Formula, System, Method, Remark, Result
Cu at the Ir(111)/α-quartz SiO2(0001) coincidence interface with O-terminated SiO2, "area per solute 0.83 nm², supercell with 13:4 surface cells, rotation angle 13.9°, in-plane strains in SiO2 of -0.4% and -0.4%", PBEsol, "the same calculation in r2SCAN missed its lab check; an idealized interface, with no sites tried inside the SiO2; the partner has distorted; may depend strongly on the coverage; the fracture surfaces are metastable; the bare oxygen-rich face may have a lower form", "free-surface minus interface segregation energy per solute atom (Rice-Wang, negative = embrittling), with the solute on the Ir fracture surface 0.42 eV"
Re at the Σ5 (310)[001] symmetric tilt grain boundary in fcc Cu, one solute atom per 0.81 nm², r2SCAN, only its sign was checked against measurements, "solute-induced change in the work of separation per solute atom in the Rice-Wang model, lowest-energy site on either fracture surface (negative = embrittling) 0.08 eV; change in work of separation per area, solute in the most favourable surface site on either side of the fracture 0.02 J m⁻²"